interstitial H in amorphous In-Sn oxide (In:Sn = 9:1), mean over samples, Fermi level at the conduction band minimum, against ½H2 by HSE (remark: a learned potential made the glass; not checked against measurements) => formation energy at the most stable site (charge +1) -1.61 eV, formation energy at the most stable site (charge -1, counting only the hydride at -1) 1.35 eV
a-In2O3 with interstitial H, Δμ = 0 relative to ½H2, EF = CBM, sample 7 with 180 atoms by HSE06 (relaxed in HSE06) (remark: a learned potential made the glass; not checked against measurements) => formation energy at the most stable site (charge +1) -1.51 eV
interstitial H in amorphous In-Si oxide (In:Si = 5:1), 155-atom sample no. 1, Fermi level at the conduction band minimum, against ½H2 by HISS (remark: a learned potential made the glass; not checked against measurements; includes a lasting rearrangement of the glass) => formation energy at the most stable site (charge -1, as a hydroxyl beside two trapped electrons) -0.25 eV
H_i in a-In-Sn-Zn-O (In:Sn:Zn = 4:1:1), Δμ = 0 relative to ½H2, EF = CBM, sample 5 with 150 atoms by DD-PBE0 (remark: a learned potential made the glass; not checked against measurements) => formation energy at the most stable site (charge +1) -1.40 eV, formation energy at the most stable site (charge -1, counting only the hydride at -1) 0.70 eV
interstitial H in amorphous In-Sn-O with an In/Sn atomic ratio of 5/1, Δμ = 0 relative to ½H2, EF = CBM, sample 2 with 155 atoms by HSE06 (relaxed in HSE06) (remark: a learned potential made the glass; not checked against measurements) => formation energy at the most stable site (charge -1, counting only the hydride at -1) 0.88 eV